First-principles data

[r²SCAN+rVV10] Hf2 Ni4 Si4 Zr1 (Immm): ΔEf = -0.9 eV atom⁻¹